Calculations on Sn substituting for Si at the (211) twin boundary in C11b WSi₂ (solute swapped for a Si atom 2.5 Å from the plane of the boundary, one per 0.85 nm² of boundary area) with r2SCAN meta-GGA (remark: not checked against measurements) yield a segregation energy from a substitutional site in bulk WSi2 (negative if bound) of -0.32 eV.

With DFT (PBEsol), we obtain for Mo substituting for W at the coincidence interface of tetragonal WSi2(110) with Ti-terminated TiN(111) (one solute atom per 0.71 nm², matched at 4:9 surface cells, rotated by 0.2°, TiN strained by 1.2% and 0.4%) (remark: not checked against measurements; an idealized interface, with no sites tried inside the TiN) a segregation energy from a substitutional site in bulk WSi2 (negative if bound) (most stable site) of -0.06 eV.